Simulation summary

- monoclinic zirconium(IV) oxide in #14, defect pair of a tantalum-for-zirconium substitution and a strontium-for-zirconium substitution, charge -2, spin 1/2, about C1 symmetry, nucleus: O with 1 Ta at 1.95 Å, 1 Zr at 1.98 Å and 1 Sr at 2.29 Å, 1.95 Å from the atom with the most spin: PBEsol on HSE06 geometries isotropic hyperfine parameter a for ¹⁷O 0.84 MHz, A_dip(¹⁷O) (A∥ = A_iso + 2A_dip) -1.26 MHz, electric quadrupole interaction constant eQV_zz/h of O-17 2.18 MHz, atomic spin population (Voronoi partitioning) 0.013 electrons
- baddeleyite-type hafnium(IV) oxide, defect pair of a tin-for-hafnium substitution and a lutetium-for-hafnium substitution, charge 0, spin 1/2, about C1 symmetry, nucleus: O with 3 Hf at 2.05 to 2.13 Å, 2.76 Å from the atom with the most spin: PBEsol on HSE06 geometries isotropic hyperfine parameter a for ¹⁷O -2.22 MHz, A_dip(¹⁷O) (A∥ = A_iso + 2A_dip) -5.95 MHz, atomic spin population (Voronoi partitioning) 0.037 electrons
- sapphire (aluminum(III) oxide), defect pair of a nitrogen-for-oxygen substitution and a fluorine-for-oxygen substitution, charge -1, spin 1/2, about C1 symmetry, nucleus: O with 4 Al at 1.84 to 2.09 Å, 2.09 Å from the atom with the most spin: PBEsol on HSE06 geometries (remark: this charge is never the stable one) isotropic hyperfine parameter a for ¹⁷O -64.4 MHz, A_dip(¹⁷O) (A∥ = A_iso + 2A_dip) -2.97 MHz, electric quadrupole interaction constant eQV_zz/h of O-17 2.21 MHz, atomic spin population (Voronoi partitioning) 0.031 electrons